Simulation summary

crystal & space group & functional & remark & magnetic moment [μB/atom] \\
\hline
monoclinic Mg₃Mo₃O₈ & P2₁, no. 4 & r2SCAN+U & - & 0.00 \\
rhombohedral BeSnO₃ & R3̄c, no. 167 & r2SCAN & - & 0.00 \\
trigonal Ti₂₄Ge₅N₂₁ & P3̄m1, no. 164 & r2SCAN & - & 0.00 \\
Cu2BeTiTe4 & P-42m & HSE06 & - & 0.00 \\
Ca7Zn8Os(CO3)16 & R-3 & r2SCAN & - & 0.00 \\
SrLaCoCuGe2N2 & Pmm2 & PBEsol & - & 0.00 \\
orthorhombic K₃WO₅ & Pnma, no. 62 & r2SCAN+U & - & 0.00 \\
tetragonal Na₃LiMg₂Zn₂F₁₂ & I4₁/acd, no. 142 & r2SCAN & - & 0.00 \\
monoclinic Ba₁₆OsW₇O₄₀ & Cm, no. 8 & r2SCAN & the magnetic order is undecided & 0.03 \\
monoclinic Si₃SbAs₂ & C2/m, no. 12 & r2SCAN+D4 & - & 0.00 \\
TaW2As & P4/nmm & r2SCAN & - & 0.00 \\
cubic Cu₃Ru₄O₁₂ & Im3̄, no. 204 & r2SCAN & - & 0.37 \\
rhombohedral Sr₃(BO₃)₂ (strontium orthoborate) & R3̄c, no. 167 & r2SCAN+rVV10 & - & 0.00 \\
tetragonal K₃Na₂In₄I₉ & I4/mmm, no. 139 & r2SCAN+rVV10 & - & 0.00 \\
tetragonal Cu₃Ga₄Se₈ & I4̄m2, no. 119 & r2SCAN+rVV10 & - & 0.00 \\
monoclinic LiZnBeAlSe₄ & Pc, no. 7 & r2SCAN+rVV10 & - & 0.00 \\